The (110) surface of MgCu [P4mm] (6.6 Å film) was studied in PBEsol, where its calculated band gap equals 0.00 eV.